MgGeP₂ (P-4m2) was studied in G0W0 with spin-orbit coupling, where its theoretical VBM–CBM gap equals 1.26 eV. In the lab, MgGeP2 (sphalerite, F-43m) shows a band gap of 2.0 eV.
LiCaLaN₂ (P3m1) was studied in r2SCAN+rVV10, where its atomic volume equals 15.8 A^3/atom.
Within r²SCAN, TiAl3 (I4/mmm) is found to have an atomic volume of 15.6 A^3/atom.
Y₂Cu₂Al (Cmmm) was studied in r²SCAN, where its atomic volume equals 20.2 A^3/atom.
Within r²SCAN, BaHf₂SnO₆ (R3m) is found to have a theoretical Kane energy parameter of the lowest vertical band-to-band transition of 2.04 eV.
CaHg2 (P6/mmm) was studied in r²SCAN, where its theoretical VBM–CBM gap equals 0.00 eV.
Ru₃Os₉B₁₄H₂ (P3m1) was studied in r²SCAN, where its R(58.4 nm) from TDDFT equals 40.8 %, its R(30.4 nm) from TDDFT equals 1.72 %, its inverse absorption coefficient α⁻¹ at 58.4 nm from time-dependent density functional theory equals 4.7 nm and its inverse absorption coefficient α⁻¹ at 30.4 nm from time-dependent density functional theory equals 20.6 nm.
Within r2SCANh, Ge2BiP3 (Pnma) is found to have an E_f of 0.01 eV per atom.
Within r2SCAN+D3, Sb2OF4 (Imm2) is found to have a net spin moment of 0.00 μB per atom.
Within HSE06, LiBH₄ (P4₂/nmc) is found to have a theoretical VBM–CBM gap of 7.09 eV.
RbY3Zn4Te2 (R3m) was studied in r²SCAN, where its ωp,mid/ωp,min equals 8.9.
NiSi₂P₃ (Imm2) was studied in r²SCAN, where its phonon-limited resistivity at room temperature along the most conductive direction (r2SCAN) equals 21.98 uOhm cm.
Within PBEsol, YTcSi (P4/nmm) is found to have a phonon contribution to the resistivity at room temperature along the best-conducting axis of 41.01 uOhm cm, a ratio of the largest to the smallest principal resistivity of 3.74, a ρph(77 K) from Ziman's resistivity formula of 8.71 uOhm cm, a phonon-limited TCR at room temperature of 0.37 % per K, a Drude relaxation time at room temperature of 10.1 fs and a ħω_p (PBEsol) of 2.99 eV.
Within r2SCAN+rVV10, SrMn2Sb2 (P-3m1) is found to have a net spin moment of 0.00 μB per atom.
Cs₂Ca₂W₃O₁₂ (P2₁3) was studied in r²SCAN, where its atomic volume equals 20.4 A^3/atom.
Within PBE, LaIr₂B₂C (I4/mmm) is found to have a lowest optical phonon frequency at Γ of 98 cm⁻¹ and a maximum phonon frequency ω_max at the Gamma point (no NAC) of 1185 cm⁻¹.
NaCuThTeS₂ (Cmcm) was studied in HSE06, where its theoretical Eg^dir equals 1.98 eV.
K₂ZnSn₂Se₆ (P4/ncc) was studied in r2SCAN+rVV10, where its average LO phonon energy equals 22 meV and its static dielectric constant ε0 in the Fröhlich polaron model equals 8.6.
BiWN3 (R3c) was studied in r²SCAN, where its theoretical VBM–CBM gap equals 1.35 eV.
AcTe₂S (Cmcm) was studied in r2SCAN+rVV10, where its optical transmission window width above the lowest-energy plasmon equals 0.00 eV, its hyperbolic bandwidth equals 2.70 eV, its C* equals 12, its L* equals 82, its a* equals -3 and its yellowness (b*) equals 12.
Within PBEsol with the coupling to phonons, Hf3NbPb2C2 (P3m1) is found to have a Sommerfeld coefficient of 12.62 mJ/(mol K²).
Within optB86b-vdW, ordered GeBr₀.₅Cl₁.₅ (P2₁/m) is found to have a net spin moment of 0.00 μB per atom.
Within r²SCAN, Ti₃Co₃B₂P (P-62m) is found to have a net spin moment of 0.00 μB per atom.
SrGeP2Se6 (P21) was studied in r2SCAN+rVV10, where its E_f equals -0.64 eV per atom.
Pb₂MgO₅ (Cmcm) was studied in r²SCAN, where its CBM effective mass equals 0.23 m₀.
Within r²SCAN, BaMg₂P₂ (I4/mmm) is found to have an atomic volume of 24.1 A^3/atom.
PrBr (P6₃/mmc) was studied in r2SCAN+rVV10 (remark: 4f moments left out), where its net spin moment equals 0.00 μB per atom.
Within r2SCAN+rVV10, Bi2GeTe4 (R-3m) is found to have a lowest optical phonon frequency of 30 cm⁻¹ and a highest Γ-point phonon frequency including LO–TO splitting of 155 cm⁻¹.
Within PBEsol, Mg₆Ta₂CdC (P-3m1) (wavelength: 532, thickness: 10) is found to have a smallest principal value of ħω_p of 4.17 eV, a R at 532 nm of 79 %, a plasmonic quality factor −ε1/ε2 at 532 nm of 1.64, a L* of 92, an a* of 0.00 and a yellowness (b*) of 4.
Within r2SCAN+rVV10, cubic NaTaO₃ (Pm-3m) is found to have a density of 6.85 g/cc, an energy relative to competing phases of 30 meV/atom and an E_coh of 6.51 eV per atom. In the lab, NaTaO3 (Pnma) shows a density of 7.127 g/cm³ (single crystal).
K2CdGe2F12 (R3m) was studied in r²SCAN, where its theoretical VBM–CBM gap equals 5.19 eV.
Mg₄CdIn (P4/mmm) was studied in r²SCAN, where its theoretical VBM–CBM gap equals 0.00 eV.